DFT results

Ru(CO)4 adsorbed on Ru/Si-terminated CsCl-type RuSi(110) precovered with 6.2 CH3 per nm², A = 0.97 nm² by optB88-vdW//rev-vdW-DF2 (remark: the same calculation in rev-vdW-DF2 missed its lab check on clean surfaces; the surface itself rearranges; an adsorbed state may be short-lived; it may split as it lands) -> change in adsorption energy from the clean surface (positive if weaker) 0.67 eV
a shorted capacitor of polar (Pca21) ZrO2 (001) between Mo(110) electrodes, 10 cation planes thick, bcc Mo strained to fit the film, abrupt single-domain model, polarization counted from cubic fluorite by PBEsol on r²SCAN+rVV10 geometries (remark: the same calculation in HSE06 missed its lab check) -> electron barrier (interface that the polarization points away from) 1.20 eV, electron barrier (interface that the polarization points toward) 1.17 eV, hole barrier (interface that the polarization points away from) 2.64 eV, hole barrier (interface that the polarization points toward) 2.67 eV
substitutional vanadium on an ruthenium site in a-Ru37Ta37N26, unweighted average over sites by RPBE on r²SCAN geometries (remark: not checked against measurements; a learned potential made the glass; only 2 sites gave a value) -> substitution energy (against bulk V and bulk Ru) -0.13 eV
clean Rh(100) surface after uptake of 13.9 H atoms/nm², cell area 1.15 nm² by r²SCAN+rVV10 (remark: its electronic state is in doubt; r2SCAN+rVV10's magnetism here may be an artefact) -> number of broken back bonds in the cell 0
reaction Al(iPr-amd)(C2H5)2* → Al(C2H5)2* + iPr-amd* on Al/Cu-terminated η2-CuAl(001) (axes b < c < a), iPr-amd: N,N'-diisopropylacetamidinate by RPBE//rev-vdW-DF2 (remark: the reactant is unbound in this method, so this means little; the top lies below the separated reactants or products) -> activation barrier from the adsorbed reactant -0.24 eV
SiHI2* on Si-terminated TaSi2(10-12) precovered by N(CH3)2* at 3.9 nm⁻², A = 1.53 nm² by RPBE//rev-vdW-DF2 (remark: the same calculation in rev-vdW-DF2 missed its lab check on clean surfaces; the layer rearranges into a higher form than its reference, and a lower one may exist) -> formation energy (against HI(g), SiH4(g) and H2(g)) 0.47 eV
cubic boron monoarsenide in F-43m, no. 216, O_As at the B core of the 90° Shockley partial dislocation, Burgers vector 1/6⟨112⟩, line along ⟨110⟩, glide plane (111), core structure: glide set, with the double-period reconstruction, one defect per 13.5 Å of line by HSE06 on r²SCAN geometries (remark: the same calculation in r2SCAN missed its lab check in Si; includes the potential of a charged line, which depends on the cell; an electronic state is unsure) -> binding energy to the dislocation (positive if they attract, Fermi level 0.13 eV above the valence band) 2.64 eV, binding energy to the dislocation (positive if they attract, Fermi level 0.98 eV above the valence band) 2.10 eV
low-density amorphous InGaZnO4 (4.75 g/cm³), Ga atom (neighbours O at 1.89, 1.89 and 1.91 Å; H at 1.56 Å; nearest metal Ga at 2.78 Å; 1.56 Å from the defect) at an O vacancy holding one H (charge 0; as H on metal; the missing O was bonded to 1 Ga and 2 Zn; nearest metals Ga at 1.7 Å, Zn at 2.8 Å, Zn at 2.8 Å, In at 3.0 Å and In at 3.6 Å) by LAK on r²SCAN geometries (remark: not checked against measurements; a learned potential made the glass; the isotropic part lacks core polarization; this form is never the stable one in HSE06) -> isotropic ⁶⁹Ga hyperfine coupling 20.7 MHz, principal ⁶⁹Ga hyperfine value (smallest in size) 17.7 MHz, principal ⁶⁹Ga hyperfine value (middle in size) 18.2 MHz, principal ⁶⁹Ga hyperfine value (largest in size) 26.1 MHz
individual Nb atom on the (10-10) surface of Ru by DFT (PBEsol) -> distance to the nearest Ru atom (at the easiest hop's saddle) 2.28 Å, height above the clean surface's outermost atom (at the easiest hop's saddle) 1.42 Å, Bader charge (at the easiest hop's saddle) 0.85 e, magnitude of its Hirshfeld spin moment (at the easiest hop's saddle) 0.00 μB
initially clean ZrN(100) with 4.8 nm⁻² of N replaced, each by 3 Cl, cell area 0.84 nm² by r²SCAN+rVV10 (remark: a rebuilt layer, which a real surface needn't reach; from a provisional projection) -> mean Cl-Zr ICOHP (added Cl bonded to 2 Zr) -3.38 eV, mean Cl-Zr bond order ICOBI (added Cl bonded to 2 Zr) 0.53
gallium monoarsenide in F-43m, no. 216, ordered alloy with Se substituting for 1 of 8 As atoms, electrically neutral F-43m cell of Ga8As7Se, tensile test along [111], fully relaxed apart from the imposed strain by DFT (r2SCAN) -> true tensile stress (at 1% tensile strain) 0.82 GPa, true tensile stress (at 2.5% tensile strain) 2.22 GPa, true tensile stress (at 5% tensile strain) 4.51 GPa, true tensile stress (at 7.5% tensile strain) 6.76 GPa, true tensile stress (at 10% tensile strain) 8.63 GPa, true tensile stress (at 12.5% tensile strain) 9.95 GPa
[Ge(C6H5O7)]- in aqueous media, distorted trigonal pyramidal, singlet, ligand bound by 1 alcohol O and 2 carboxyl O, protonated at carboxyl O; ligand, in any protonation state: citrate by B3LYP-D4/C-PCM with no outer waters -> O-H bond length of the most positive H 1.007 Å, zero-point energy 310.5 kJ/mol, coordination number of Ge 3
SiH3N(C(CH3)(NCH(CH3)2))(CH(CH3)2)* decomposition to SiH3* and iPr-amd* on CoSi2(110) with Co/Si termination, iPr-amd: N,N'-diisopropylacetamidinate by RPBE//rev-vdW-DF2 (remark: not checked against measurements; a lower, chelated state may have been missed) -> reaction energy (each species adsorbed separately) -2.00 eV
SiH3SiHSiH3 adsorbed on Si-terminated MnP-type RhSi(011) (axes b < a < c) precovered with 4.4 PF3 per nm², A = 1.58 nm² by optB88-vdW//rev-vdW-DF2 (remark: the same calculation in rev-vdW-DF2 missed its lab check on clean surfaces; an adsorbed state may be short-lived) -> formation energy (against SiH4(g) and H2(g)) 0.09 eV
the gas-phase ligand exchange ScBr3 + SiH2I2 → ScBr2I + SiH2BrI by r²SCAN-D4//ωB97X-D3(BJ) (remark: not checked against measurements) -> activation enthalpy at 298 K (from separated reactants, singlet path) 10.2 kJ/mol
tetragonal iridium(IV) oxide in P42/mnm, no. 136, silver at the oxygen position (Ag_{O}), chemical potentials bounded by the elemental phases or spontaneous vacancy formation, competing compounds not considered by optB86b-vdW on r²SCAN geometries (remark: not checked against measurements) -> solution energy (Ir-rich, Ag from bulk Ag) 5.35 eV, solution energy (O-rich, Ag from bulk Ag) 6.77 eV
single Ni_ad on TiN(111) + 1 ML O (adlayer at the next N lattice positions) by r²SCAN+rVV10 (remark: this method missed its lab check on metal adatoms; an idealized termination) -> adsorption energy from the free atom (negative if bound) -2.515 eV
bixbyite yttrium(III) oxide, pair made of zirconium at the yttrium position and the oxygen self-interstitial (Zr_{Y}–O_{i}), charge -1, C1 symmetry, local vibrational mode: the highest of 3, mainly a stretch of Zr-O by DFT (r2SCAN) (remark: its lab check passed, but had no case like this) -> isotope shift of the harmonic wavenumber (¹⁸O in place of ¹⁶O at the defect's O) -12.2 cm-1
palladium interstitial in amorphous W4N, initially placed in the largest voids and relaxed, averaged over sites by RPBE on r²SCAN geometries (remark: the same calculation in r2SCAN missed its lab check; a learned potential made the glass; some hops end in hardly any well; an estimate, as the glass settled further at some sites; single hops understate the barrier to diffusion) -> solution energy at the easiest hop's saddle (against bulk Pd) 2.65 eV
the aqueous cleavage of the Si-O bond of SiF3-OSiH3 (a cluster model of SiO2) by F⁻ with NH4⁺, 3 further explicit waters, etchant at 1 mol/L, its parts already together, associative path by ωB97M-V/C-PCM//B3LYP-D4 (remark: this method missed its lab check; the change with temperature is unreliable) -> log10 of the Eyring rate per bond in s⁻¹ (80 °C, 1 mol/L of preassociated etchant) 6.7
initially unpassivated InP(110) with iodine adsorbed to an areal density of 4.1 atoms/nm², removal of one surface atom as InI(g), cell area 1.47 nm² by r²SCAN+rVV10 (remark: not checked against measurements; a rebuilt layer, which a real surface needn't reach; an upper bound) -> removal energy (at the easiest site found, with any ligands taken from the surface) 3.30 eV
Al(CH3)F2* dissociation into AlF2* and CH3* on Pt(111) by harmonic transition-state theory on RPBE//rev-vdW-DF2 -> log10 of the backward rate constant in s⁻¹ (300 °C, per site at unit coverages) 8.1, log10 of the reaction probability per collision from the gas (300 °C) 0.0
WC in P-6m2, free-standing 3.06 nm thick (11-20) film, 21 atomic layers, 300 K, current along [1-100] by DFT (r2SCAN) (remark: not checked against measurements; magnetic here, unlike the bulk, perhaps spuriously; functionals differ widely on its moments) -> ballistic conductance per width (Fermi level shifted by -0.2 eV) 13.1 G₀/nm, ballistic conductance per width (Fermi level shifted by -0.1 eV) 12.1 G₀/nm, ballistic conductance per width (Fermi level shifted by +0.1 eV) 9.34 G₀/nm, ballistic conductance per width (Fermi level shifted by +0.2 eV) 9.31 G₀/nm
(0001)-cut slab of B4 (wurtzite, P63mc) ZnO with 7 cationic layers and vacuum on both sides, 2×2 supercell, 2 OH⁻ added on the face P points toward and 2 H⁺ on the opposite face, 1 substitutional Ca_Zn per 36 Å² in the outermost cation layer of that opposite face by LDA on r²SCAN+rVV10 geometries (remark: the same calculation in r2SCAN+rVV10 missed its lab check) -> segregation energy from the film's middle (negative if favorable) -0.163 eV per Ca